According to DD-RSH-CAM, a platinum interstitial (Pt_i) in ordered Ga0.5Al0.5Sb [P-4m2] (an ordered alloy) has a distance from the Pt atom to its nearest neighbour, Al (charge 0) of 2.51 Å.